With CCSD(T)//PBE0-D3(BJ), we obtain for the gas-phase reaction GeBr4 → GeBr3 + Br a reaction enthalpy for bond cleavage at 298 K of 302.7 kJ/mol. With RPBE on rescaled r2SCAN geometries, we obtain for a free-standing wire, 1.06 nm across and running along [100], of tetragonal tungsten disilicide (WSi2) (I4/mmm, tetragonal) (21-atom W7Si14 repeat unit, axial transport at 300 K) (remark: not checked against measurements; functionals differ widely on its moments; its moments gain little, and may vanish with more k-points) a conductance in the ballistic limit (Fermi energy shifted by -0.2 eV) of 6.77 G₀, a conductance in the ballistic limit (Fermi energy shifted by -0.1 eV) of 5.63 G₀, a conductance in the ballistic limit (Fermi energy shifted by +0.1 eV) of 4.74 G₀ and a conductance in the ballistic limit (Fermi energy shifted by +0.2 eV) of 7.12 G₀. With r2SCAN+rVV10, we obtain for wurtzite GaN doped with 8.33% Sc on the cation sites ((0001) film, -1% epitaxial strain, one Ga44Sc4N48 SQS supercell) (remark: not checked against measurements) a basal-plane static dielectric constant at fixed strain of 9.60 and a c-axis static dielectric constant, strain-clamped of 10.88. With PBE0-D3(BJ)//ωB97X-D3(BJ), we obtain for gaseous Zn(NHMe)2 (name: bis(methylamido)zinc) (remark: not checked against measurements; the ion is at best metastable) an adiabatic electron affinity EA_ad of -0.16 eV and a vertical detachment energy of the anion of 0.87 eV. With r2SCAN with semicore states, we obtain for a Ga atom (bonded to 4 O at 1.82 to 1.88 Å) in amorphous InGaZnO4 of low density (5.53 g/cm³) (defect-free, quenched sample 3) (remark: such values missed their lab check; a learned potential made the glass) a ⁷¹Ga quadrupolar coupling constant C_Q of -12.4 MHz. With RPBE//r2SCAN+rVV10, we obtain for a full inhibitor layer of 3-hexyne (bound by hexyne → C6H9* + H*) on bare C54-TiSi2(001) slab (surface cell area 1.57 nm², 2.6 molecules nm⁻²) (remark: r2SCAN+rVV10 missed its lab check on layers' densities and losses; the slab has a lower form) a mean energy of reaction per molecule of -0.35 eV and a reaction energy for returning the most weakly bound molecule to the layer of -0.26 eV. Calculations on the gas-phase dissociative ionization e⁻ + 2-C5F8 → CF3CCCF2⁺ + CF3 + 2 e⁻ (parent molecule: octafluoro-2-pentyne) with B2GP-PLYP-D3(BJ)//ωB97X-D3(BJ) (remark: this method's mean absolute error is over its lab check's limit) yield a reaction threshold energy from thermochemistry at 0 K of 12.10 eV. With CCSD(T)//ωB97X-D3(BJ), we obtain for the gas-phase dissociative electron attachment e⁻ + CF3C≡CF → C3F3 + F⁻ (parent molecule: tetrafluoropropyne) (remark: not checked against measurements) a reaction threshold energy from thermochemistry at 0 K of 1.67 eV. With ωB97X-D3(BJ), we obtain for gaseous ZrH3⁻ (triplet, anion of: zirconium trihydride) (remark: a ground state's spin is unsure) a vibrational zero-point energy of 0.313 eV. Calculations on the reaction GaCl2* + F* + HCl(g) → GaCl3* + HF(g) at a top Ga atom (originally bonded to 5 F) on GaF3(01-12) surface at its five-coordinated site (surface unit cell of 2.01 nm²) with rev-vdW-DF2//r2SCAN+rVV10 (remark: not checked against measurements; a state may be metastable) yield a reaction energy of the ligand's uptake of 0.43 eV. Calculations on the reaction O-H* + Hf(NEtMe)4 → O-Hf(NEtMe)3* + HNEtMe (Hf(NEtMe)4 = tetrakis(ethylmethylamido)hafnium) at a full inhibitor layer of trimethoxy(propyl)silane (bound by Si(nPr)(OMe)3 + H* → SiC5H13O2* + CH4O; 2.8 per nm²) on a-SiO2 with a surface OH coverage of 4.1 per nm² (lateral cell area 1.45 nm², under 10 Pa of gas) with transition-state theory on r2SCAN+rVV10 (remark: not checked against measurements; from a constrained structure, not a true saddle; one patch of a glass that a learned potential made; the slab has a lower form; with estimated vibrations) yield a log10 of the prefactor of the reaction from the adsorbed state in s⁻¹ at 250 °C of 8.7. With r2SCAN+rVV10, we obtain for yttrium-doped Al0.67Sc0.33N, hexagonal BN-like polymorph with planarity enforced, 8.33% cation-site doping (film constrained in plane to the (0001) net of the wurtzite phase, equibiaxial strain +2%, alloy modeled by one Al28Sc16Y4N48 SQS) (remark: not checked against measurements) an a of 3.393 Å and a cell length c of 4.482 Å.